Calculated properties

PBEsol predicts that chromium niobate (CrNbO4) (Cmmm, No. 65) (+2.25% [010] uniaxial strain) has an electronic density of states near the Fermi level (within about 0.2 eV) of 0.184 states/eV per atom, an electron spin polarization in an energy window around EF of 93.28 % and a largest local spin magnetic moment μ_spin of 2.925 μ_B.

WC predicts that Nb3C2 (P63/mmc) has an electronic density of states near the Fermi level (within about 0.2 eV) of 0.658 states/eV per atom.